Relaxed structures from a DFT study of interstitial Be at the P core of the 90° Shockley partial in InP (F-43m)

They can include metastable forms and reference structures, such as a clean host or a free molecule. Learned potentials proposed many of the starting structures, and made any amorphous part.

The defect in the dipole's cell (BeIn288P288, net moment 2 μB), relaxed in r2SCAN:
577
Lattice="20.4103 -20.5032 0.021 22.9027 20.5032 -0.0398 0 0 16.707" pbc="T T T"
In 23.626 -16.668 0.02
P 23.517 -14.113 0.01
In 18.729 -13.235 0.01
P 11.422 -10.68 0.017
P 18.686 -10.674 0.007
In 21.098 -9.826 0.006
P 21.128 -7.266 0.003
P 28.253 -7.307 0.004
In 30.654 -6.495 0.019
In 8.954 -6.393 0.017
In 23.538 -6.402 0.002
P 30.658 -3.972 0.013
P 16.469 -3.852 -0.001
P 8.864 -3.825 0.021
P 23.666 -3.844 -0.003
In 3.973 -2.998 0.011
In 18.92 -2.997 0.005
In 26.081 -2.963 -0.006
P 19.341 -0.458 0
In 1.149 0.419 0.008
In 21.765 0.436 0.011
P 22.072 2.986 -0.003
P 14.956 3.138 -0.011
In 24.508 3.847 0.003
In 17.372 3.91 -0.003
P 31.917 6.301 0.021
P 17.428 6.449 0
P 24.605 6.407 -0.003
In 27.038 7.233 0.008
In 34.324 7.235 -0.016
In 19.828 7.293 -0.008
P 12.648 9.816 -0.009
P 19.835 9.843 -0.008
P 27.059 9.802 -0.007
In 15.049 10.641 0.002
In 22.237 10.695 -0.013
In 29.481 10.65 0.001
P 15.016 13.176 0.019
P 29.447 13.223 -0.016
P 22.183 13.251 -0.022
In 17.386 14.074 -0.019
In 24.59 14.094 -0.024
In 33.011 -3.035 0.14
P 3.579 -0.455 0.08
In 8.259 0.423 0.061
In 31.984 3.697 0.066
In 14.621 0.636 0.152
P 32.685 -0.529 0.384
In 11.936 0.627 1.635
P 12.733 -3.76 1.946
In 12.66 -6.348 2.037
P 36.559 -0.473 2.011
In 25.452 0.412 2.045
In 40.906 0.449 2.049
P 11.424 3.083 2.034
In 6.762 3.903 2.046
In 9.068 7.306 2.036
P 17.648 -17.506 2.101
In 20.054 -16.659 2.107
P 19.928 -14.103 2.101
P 27.095 -14.059 2.076
In 22.328 -13.253 2.101
In 15.105 -13.219 2.103
P 15.067 -10.652 2.096
P 22.28 -10.699 2.095
P 29.456 -10.664 2.081
In 31.86 -9.85 2.095
In 10.212 -9.803 2.114
In 17.489 -9.811 2.1
In 24.675 -9.841 2.096
P 24.678 -7.297 2.094
P 31.845 -7.321 2.104
P 10.223 -7.209 2.104
P 17.524 -7.246 2.103
In 27.075 -6.465 2.094
In 34.239 -6.495 2.128
In 19.952 -6.403 2.098
P 27.109 -3.931 2.099
P 5.234 -3.836 2.111
P 20.094 -3.843 2.102
In 29.503 -3.155 2.114
In 15.241 -2.977 2.06
In 22.529 -2.969 2.095
In 36.545 -3.032 2.089
In 7.649 -2.937 2.144
P 29.66 -0.634 2.131
P 15.818 -0.458 2.113
P 22.961 -0.432 2.079
In 4.822 0.425 2.142
In 18.224 0.443 2.079
P 33.332 2.882 2.132
P 4.411 2.968 2.082
P 18.493 2.99 2.081
P 25.73 2.97 2.071
In 28.213 3.748 2.079
In 20.904 3.863 2.081
In 35.707 3.868 2.08
In 13.79 3.981 2.082
P 28.262 6.337 2.075
P 21 6.418 2.08
P 35.593 6.424 2.069
P 13.844 6.5 2.085
In 30.701 7.179 2.109
In 16.251 7.296 2.091
In 23.412 7.275 2.081
P 16.243 9.834 2.1
P 23.437 9.835 2.076
P 30.711 9.774 2.084
In 18.636 10.689 2.08
In 25.853 10.681 2.076
P 18.583 13.237 2.075
P 25.815 13.246 2.069
In 20.972 14.099 2.067
In 28.232 14.101 2.075
P 20.845 16.653 2.051
In 23.235 17.506 2.052
P 22.907 20.057 2.059
P 34.212 -3.97 2.159
In 34.246 0.413 2.172
P 7.29 -0.388 2.26
Be 31.669 -0.44 2.315
P 12.356 -0.473 3.911
In 11.612 -2.949 4.099
P 32.883 -0.532 4.075
P 14.934 2.992 4.132
In 10.249 3.974 4.145
P 10.264 6.503 4.126
In 27.049 7.245 4.148
P 24.452 16.642 4.147
P 21.254 -17.525 4.197
In 23.647 -16.664 4.197
P 16.318 -14.084 4.193
P 23.527 -14.11 4.189
In 18.73 -13.239 4.192
In 25.915 -13.239 4.183
P 11.421 -10.701 4.195
P 18.691 -10.68 4.185
P 25.87 -10.691 4.181
In 13.833 -9.795 4.179
In 21.101 -9.829 4.186
In 28.264 -9.838 4.175
P 21.135 -7.272 4.184
P 28.264 -7.303 4.179
P 13.856 -7.206 4.157
In 30.664 -6.482 4.195
In 16.302 -6.385 4.184
In 23.542 -6.4 4.187
In 9.021 -6.282 4.195
P 30.68 -3.965 4.201
P 37.717 -3.879 4.185
P 16.41 -3.812 4.187
P 23.671 -3.848 4.189
P 9.054 -3.667 4.204
In 33.042 -3.054 4.21
In 3.95 -3.004 4.19
In 18.881 -2.982 4.175
In 26.085 -2.971 4.213
P 3.602 -0.453 4.199
P 19.295 -0.44 4.201
P 26.466 -0.437 4.218
P 39.835 -0.426 4.184
In 1.183 0.428 4.176
In 14.719 0.437 4.215
In 21.747 0.436 4.154
In 37.436 0.465 4.183
P 29.411 2.894 4.183
P 22.078 2.985 4.162
P 36.937 2.994 4.175
P 7.882 3.097 4.157
In 31.944 3.608 4.208
In 24.52 3.839 4.154
In 17.327 3.861 4.165
In 39.348 3.861 4.164
P 31.916 6.241 4.182
P 17.413 6.411 4.173
P 24.616 6.406 4.158
In 34.313 7.208 4.163
In 12.657 7.327 4.17
In 19.814 7.27 4.168
P 19.827 9.822 4.165
P 27.081 9.821 4.155
P 12.647 9.854 4.17
In 15.048 10.674 4.189
In 22.228 10.683 4.163
In 29.507 10.687 4.162
P 15.013 13.211 4.21
P 22.177 13.239 4.156
P 29.507 13.277 4.155
In 17.393 14.078 4.17
In 24.581 14.085 4.155
In 19.667 17.521 4.155
In 28.951 0.343 4.358
In 8.362 0.584 4.403
In 10.857 0.618 5.641
P 36.136 -0.47 6.141
In 36.498 -3.008 6.245
P 11.441 3.053 6.183
In 20.899 3.847 6.248
In 28.168 3.823 6.236
In 13.811 3.908 6.207
P 13.843 6.446 6.236
P 28.239 6.389 6.247
In 30.691 7.183 6.247
In 9.071 7.302 6.228
In 23.414 7.261 6.246
P 23.433 9.822 6.248
P 30.708 9.778 6.246
In 25.851 10.662 6.243
P 25.806 13.226 6.24
In 28.221 14.077 6.237
P 20.858 16.645 6.246
In 23.246 17.508 6.247
P 17.654 -17.512 6.299
In 20.058 -16.655 6.291
P 19.932 -14.098 6.284
P 27.097 -14.064 6.285
In 15.065 -13.254 6.273
In 22.334 -13.244 6.279
P 15.048 -10.681 6.262
P 22.294 -10.687 6.274
P 29.458 -10.665 6.264
In 10.21 -9.806 6.278
In 17.472 -9.834 6.268
In 24.691 -9.813 6.265
In 31.858 -9.84 6.281
P 17.512 -7.269 6.26
P 24.722 -7.262 6.271
P 31.842 -7.312 6.285
P 10.224 -7.212 6.279
In 19.936 -6.419 6.266
In 27.126 -6.403 6.269
In 34.217 -6.442 6.31
In 12.659 -6.345 6.267
P 5.211 -3.867 6.269
P 20.065 -3.86 6.259
P 27.247 -3.86 6.282
P 34.15 -3.901 6.348
P 12.728 -3.751 6.274
In 7.615 -2.954 6.273
In 15.225 -2.959 6.3
In 22.491 -2.987 6.264
In 29.635 -2.931 6.284
P 30.293 -0.492 6.336
P 22.847 -0.443 6.26
In 4.672 0.42 6.331
In 18.125 0.439 6.297
In 25.26 0.447 6.251
In 40.966 0.447 6.271
P 4.404 2.974 6.275
P 18.477 2.981 6.255
P 25.694 2.987 6.251
In 35.643 3.787 6.27
In 6.764 3.894 6.272
P 20.999 6.406 6.253
P 35.553 6.362 6.252
In 16.239 7.285 6.257
P 16.241 9.826 6.271
In 18.639 10.672 6.255
P 18.592 13.218 6.251
In 20.978 14.091 6.251
P 22.969 20.065 6.258
P 7.056 -0.45 6.36
P 15.655 -0.411 6.402
In 33.644 0.345 6.405
P 33.204 2.879 6.359
P 10.714 -0.432 8.049
In 28.863 0.371 8.197
In 37.302 0.383 8.207
In 28.277 -9.808 8.349
P 13.88 -7.262 8.332
P 37.681 -3.906 8.33
In 26.062 -2.972 8.335
In 11.284 -2.949 8.275
P 19.308 -0.465 8.347
P 26.406 -0.433 8.333
P 39.731 -0.447 8.313
In 21.717 0.445 8.343
P 29.318 2.926 8.34
P 7.955 2.983 8.337
P 22.065 2.988 8.343
P 14.96 3.137 8.338
In 39.3 3.839 8.339
In 10.295 3.923 8.273
In 17.377 3.909 8.344
In 24.502 3.854 8.336
P 17.431 6.449 8.346
P 24.602 6.412 8.342
P 10.267 6.457 8.306
In 27.033 7.243 8.341
In 34.292 7.201 8.336
In 12.663 7.279 8.324
In 19.834 7.288 8.344
P 12.653 9.809 8.329
P 19.837 9.838 8.348
P 27.057 9.808 8.338
In 29.483 10.643 8.336
In 22.241 10.685 8.341
P 22.187 13.241 8.34
P 29.449 13.217 8.33
In 17.383 14.055 8.333
In 24.594 14.084 8.335
P 24.474 16.642 8.333
In 19.631 17.503 8.324
P 21.255 -17.529 8.381
In 23.639 -16.657 8.38
P 16.286 -14.103 8.367
P 23.528 -14.101 8.369
In 18.704 -13.251 8.367
In 25.904 -13.197 8.357
P 11.408 -10.708 8.371
P 18.674 -10.688 8.361
P 25.877 -10.654 8.356
In 13.83 -9.839 8.354
In 21.088 -9.834 8.359
P 21.122 -7.275 8.357
P 28.295 -7.266 8.357
In 8.953 -6.393 8.368
In 16.317 -6.426 8.355
In 23.533 -6.407 8.354
In 30.696 -6.429 8.371
P 16.454 -3.863 8.351
P 23.652 -3.852 8.353
P 30.757 -3.889 8.369
P 8.865 -3.826 8.372
In 3.979 -3.003 8.374
In 18.9 -3.005 8.355
In 1.182 0.424 8.415
In 8.267 0.423 8.412
P 36.89 2.93 8.352
In 31.809 3.691 8.398
P 31.874 6.293 8.355
In 15.041 10.669 8.355
P 14.992 13.212 8.38
P 3.601 -0.458 8.456
In 14.628 0.635 8.499
In 33.146 -3.074 8.55
P 33.853 -0.608 9.087
In 11.941 0.626 9.987
P 35.884 -0.616 10.095
P 12.73 -3.762 10.299
P 29.876 -0.492 10.347
P 27.095 -14.064 10.428
P 15.03 -10.712 10.449
P 22.285 -10.692 10.446
P 29.45 -10.678 10.431
In 31.86 -9.894 10.435
In 24.683 -9.823 10.446
P 31.84 -7.372 10.436
P 24.707 -7.273 10.441
In 12.657 -6.351 10.389
In 19.929 -6.424 10.447
In 27.108 -6.419 10.438
P 27.188 -3.87 10.426
In 36.478 -3.112 10.423
In 15.236 -2.979 10.414
In 22.49 -2.983 10.439
In 29.589 -3.037 10.434
P 22.834 -0.435 10.445
In 18.217 0.443 10.435
In 40.839 0.429 10.423
In 25.261 0.45 10.413
P 4.422 2.964 10.437
P 18.494 2.989 10.432
P 25.673 2.989 10.437
P 11.428 3.081 10.385
In 35.515 3.682 10.413
In 28.142 3.812 10.434
In 6.769 3.9 10.399
In 20.907 3.86 10.437
In 13.795 3.977 10.432
P 35.501 6.288 10.417
P 21.004 6.415 10.435
P 28.231 6.382 10.438
P 13.847 6.496 10.434
In 30.675 7.199 10.446
In 9.067 7.294 10.386
In 16.253 7.295 10.437
In 23.417 7.271 10.436
P 16.242 9.834 10.443
P 23.441 9.83 10.432
P 30.702 9.787 10.432
In 18.636 10.686 10.437
In 25.858 10.673 10.431
P 18.575 13.235 10.436
P 25.822 13.237 10.425
In 20.967 14.092 10.425
In 28.238 14.092 10.426
P 20.834 16.647 10.416
In 23.226 17.503 10.411
P 22.859 20.052 10.425
P 17.647 -17.519 10.451
In 20.051 -16.659 10.461
P 19.922 -14.104 10.453
In 15.021 -13.297 10.453
In 22.324 -13.248 10.453
In 10.207 -9.804 10.461
In 17.455 -9.849 10.451
P 17.502 -7.277 10.454
P 10.22 -7.21 10.455
In 34.218 -6.536 10.53
P 20.063 -3.861 10.453
P 5.244 -3.844 10.466
In 7.656 -2.941 10.498
P 15.813 -0.461 10.468
In 4.847 0.424 10.505
P 33.001 2.84 10.532
P 7.308 -0.391 10.615
P 34.143 -4.012 10.665
In 32.226 0.368 10.808
P 12.357 -0.472 12.267
P 39.544 -0.436 12.442
In 28.764 0.399 12.419
In 37.02 0.397 12.395
P 21.261 -17.531 12.54
In 23.651 -16.667 12.546
P 16.28 -14.121 12.534
P 23.52 -14.116 12.538
In 18.698 -13.263 12.537
In 25.907 -13.252 12.533
P 11.416 -10.702 12.543
P 18.673 -10.701 12.534
P 25.853 -10.707 12.531
In 28.247 -9.872 12.524
In 13.828 -9.801 12.527
In 21.086 -9.843 12.533
P 21.124 -7.284 12.53
P 28.231 -7.34 12.526
P 13.852 -7.211 12.509
In 30.647 -6.606 12.526
In 16.297 -6.391 12.535
In 23.53 -6.412 12.526
In 9.023 -6.282 12.548
P 30.602 -4.097 12.497
P 23.649 -3.857 12.524
P 37.665 -3.866 12.545
P 16.404 -3.817 12.542
In 3.955 -3.009 12.54
In 18.872 -2.986 12.533
In 26.057 -2.993 12.511
In 11.614 -2.948 12.454
P 3.603 -0.458 12.545
P 26.365 -0.445 12.514
In 1.185 0.422 12.513
In 21.707 0.442 12.549
P 29.334 2.922 12.538
P 14.934 2.993 12.488
P 22.065 2.987 12.531
P 36.857 2.953 12.477
P 7.885 3.091 12.51
In 39.295 3.818 12.48
In 17.329 3.858 12.518
In 24.502 3.854 12.534
In 10.253 3.966 12.498
P 17.414 6.407 12.521
P 24.612 6.415 12.527
P 10.264 6.493 12.477
In 34.304 7.208 12.507
In 12.658 7.311 12.522
In 19.815 7.268 12.523
In 27.044 7.255 12.532
P 12.646 9.836 12.521
P 19.828 9.821 12.521
P 27.08 9.827 12.522
In 15.052 10.639 12.546
In 22.231 10.678 12.518
In 29.507 10.688 12.521
P 22.179 13.235 12.509
P 29.51 13.277 12.512
In 17.376 14.081 12.527
In 24.585 14.08 12.508
P 24.456 16.637 12.495
In 19.616 17.529 12.49
P 9.058 -3.668 12.559
P 19.267 -0.441 12.571
In 14.72 0.438 12.573
In 31.83 3.748 12.609
P 31.874 6.331 12.561
P 15.014 13.171 12.585
In 32.894 -3.139 12.729
In 8.37 0.581 12.76
P 32.164 -0.66 13.265
In 10.861 0.617 14.003
P 30.152 -0.684 14.264
In 40.869 0.434 14.494
P 11.441 3.053 14.541
P 22.903 20.066 14.548
P 17.639 -17.517 14.603
In 20.048 -16.666 14.62
P 19.92 -14.109 14.624
P 27.092 -14.073 14.635
In 22.322 -13.257 14.626
In 15.081 -13.236 14.624
P 15.056 -10.667 14.611
P 22.278 -10.7 14.623
P 29.45 -10.682 14.615
In 31.855 -9.873 14.635
In 10.214 -9.8 14.632
In 17.48 -9.827 14.621
In 24.673 -9.836 14.617
P 17.518 -7.263 14.611
P 24.689 -7.287 14.617
P 31.829 -7.347 14.642
P 10.226 -7.207 14.633
In 27.092 -6.457 14.618
In 19.943 -6.415 14.617
In 12.662 -6.341 14.62
P 5.213 -3.868 14.622
P 20.075 -3.856 14.61
P 27.146 -3.91 14.609
P 12.73 -3.748 14.63
In 29.554 -3.175 14.583
In 7.617 -2.956 14.627
In 22.503 -2.984 14.617
In 36.458 -3.017 14.632
P 36.06 -0.466 14.588
P 22.879 -0.441 14.619
In 25.3 0.443 14.635
P 4.402 2.969 14.625
P 18.473 2.983 14.616
P 25.694 2.986 14.623
In 28.165 3.806 14.635
In 35.661 3.837 14.6
In 6.763 3.887 14.624
In 13.81 3.909 14.564
In 20.893 3.85 14.618
P 13.841 6.446 14.596
P 20.996 6.408 14.614
P 28.243 6.377 14.625
P 35.568 6.401 14.595
In 9.067 7.287 14.579
In 16.243 7.269 14.611
In 23.41 7.265 14.614
P 16.249 9.806 14.626
P 23.433 9.825 14.608
P 30.705 9.799 14.618
In 18.637 10.68 14.608
In 25.851 10.665 14.608
P 18.588 13.23 14.603
P 25.807 13.227 14.597
In 20.974 14.1 14.592
In 28.222 14.076 14.593
P 20.845 16.657 14.568
In 23.236 17.514 14.577
In 34.211 -6.497 14.681
In 15.227 -2.957 14.658
P 7.056 -0.452 14.711
In 4.672 0.417 14.676
In 18.12 0.441 14.672
P 33.241 2.954 14.662
In 30.682 7.214 14.653
P 34.135 -3.96 14.758
P 15.651 -0.408 14.764
In 33.669 0.445 14.978
P 10.707 -0.432 16.408
In 37.424 0.47 16.545
In 11.284 -2.948 16.631
P 26.611 -0.444 16.611
P 39.815 -0.43 16.622
In 29.181 0.354 16.57
In 10.292 3.924 16.63
P 21.237 -17.532 16.719
P 16.316 -14.078 16.713
In 25.894 -13.215 16.708
P 25.859 -10.676 16.708
In 13.846 -9.819 16.706
In 28.258 -9.842 16.7
P 13.891 -7.244 16.685
In 16.329 -6.413 16.707
P 37.698 -3.88 16.688
P 29.469 2.912 16.679
P 7.951 2.983 16.692
P 36.938 2.998 16.671
In 39.349 3.865 16.669
P 10.263 6.458 16.663
In 12.658 7.284 16.685
P 24.466 16.651 16.67
In 19.65 17.515 16.66
